| crystal | symmetry | case | method | average electron effective mass [m0] |
|---|---|---|---|---|
| ordered Hf0.75Zr0.25O2 | No. 121 | +2% uniaxial strain along [001] | DFT-PBEsol | 0.87 |
| PbBr2 | No. 166 | - | DFT (LDA) | 0.42 |
| LaYAl2O6 | P4/mmm | - | vdW-DF-cx | 0.50 |
| SnGeSi2O8 | No. 44 | +2% biaxial strain in the (010) plane | DFT (LDA) | 0.29 |